| formula | case | theory | remark | quadrupole coupling C_Q of ¹⁷O [MHz] |
|---|---|---|---|---|
| a-InGaZnO4 obtained at a quenching rate of 3 K ps⁻¹ | O atom (bonded to 2 Ga and 2 Zn; 3.95 Å from the defect) at interstitial H (charge -1; as H on metal; nearest metals Zn at 1.7 Å, Ga at 1.8 Å, Ga at 3.0 Å, Zn at 3.3 Å and Ga at 3.3 Å) | HSE06 on r²SCAN geometries | such values missed their lab check; a learned potential made the glass; usually not the lowest form at this charge; includes a lasting rearrangement of the glass | 4.61 |